Q: What does DFT-PBE give for AuCuSn$_{2}$ in P$\bar{3}$m1, No. 164 ((0001) plane strained biaxially by +0.8%)?
A: The strain normal to the (0001) plane is -0.538 %.

Task: estimate the MACE-MPA-0 (machine-learned potential) result for Li$_{4}$BaMgSi$_{2}$ in Pmm2, No. 25 (biaxially strained by -3.6% in the (100) plane, cell otherwise fixed) (remark: doubtful: it relaxed to a cell whose proportions differ from the given one's by over 8%).
Answer: energy relative to the unstrained cell 11.82 meV/atom and mean in-plane stress, positive in tension -2.755 GPa